crystal	system	theory	remark	result
bilayer of MoSSe (S-Mo-Se from the bottom) in AbA BcB stacking	stacking order: bottom → top, anions: uppercase	optB86b-vdW	not checked against measurements	potential step (top vacuum minus bottom vacuum) 1329.5 mV; interlayer shear phonon frequency with the layers treated as rigid 20.6 cm⁻¹; layer-breathing mode (LBM) frequency for rigid layers 32.6 cm⁻¹
a 5-layer stack of WSe2 in AbA BcB CaC AcA BaB stacking	sites lettered from the bottom, anions in capitals	HSE06-D3(BJ) on r2SCAN+rVV10 geometries	not checked against measurements	potential step (top vacuum minus bottom vacuum) -46.1 mV; out-of-plane 2D polarization (positive upward) -0.408 pC/m
parallel bilayer of CdI2-type CaCl2 on InSe in AbbA BcA stacking	stacking sequence read from the bottom up, capital letters denote anions, lattice-matched by strain	HSE06-D3(BJ) on r2SCAN+rVV10 geometries	not checked against measurements	potential step (top vacuum minus bottom vacuum) 102.6 mV
a bilayer of H-MoSTe (Te-Mo-S from the bottom) on MoSe2 in AbA AcA stacking	sites lettered from the bottom, anions in capitals, strained to a common lattice	rev-vdW-DF2	not checked against measurements	potential step (top vacuum minus bottom vacuum) -1356.2 mV
bilayer of H-WSTe (Te-W-S from the bottom) on MoSe2 in AbA BcB stacking	stacking sequence read from the bottom up, capital letters denote anions, lattice-matched by strain	rev-vdW-DF2	not checked against measurements	potential step (top vacuum minus bottom vacuum) -1271.9 mV; interlayer shear phonon frequency with the layers treated as rigid 14.5 cm⁻¹; layer-breathing mode (LBM) frequency for rigid layers 27.1 cm⁻¹
antiparallel bilayer of SnS2 on H-MoTe2 midway between AbA BaC and AbA CbA stacking	stacking sequence read from the bottom up, capital letters denote anions, lattice-matched by strain	HSE06-D3(BJ) on r2SCAN+rVV10 geometries	not checked against measurements	potential step (top vacuum minus bottom vacuum) -36.3 mV
bilayer SnS₂ stacked AbC AcB with one layer rotated in plane by 180°	stacking order: bottom → top, anions: uppercase	HSE06-D3(BJ) on r2SCAN+rVV10 geometries	not checked against measurements	potential step (top vacuum minus bottom vacuum) 5.6 mV
parallel bilayer of CdBr2 on InSe in AbbA AbC stacking	stacking sequence read from the bottom up, capital letters denote anions, lattice-matched by strain	optB86b-vdW	not checked against measurements	potential step (top vacuum minus bottom vacuum) 23.4 mV